DFT results

compound & space group & case & method & average bond length from Se to its 6 closest atoms [Å] \\
\hline
SnGeSeS & Pm & 3 + 3 superlattice & DFT (PBE) & 2.957 \\